First-principles data

- reaction Mo(PhEt)2* → Mo(cyclo[C(CHCH3)CHCHCHCHCH])(PhEt)* + H* on Mo(110), PhEt: ethylbenzene: harmonic transition-state theory on r²SCAN+rVV10//rev-vdW-DF2 (remark: the same calculation in rev-vdW-DF2 missed its lab check on barriers) base-10 logarithm of the forward reaction rate constant in s⁻¹ at 200 °C 10.4, base-10 logarithm of the forward reaction rate constant in s⁻¹ at 300 °C 10.9, base-10 logarithm of the forward reaction rate constant in s⁻¹ at 400 °C 11.4, log10(k_rev/s⁻¹) at 300 °C, per site at unit coverages -24.1, reactive sticking coefficient at 300 °C (log10) 0.0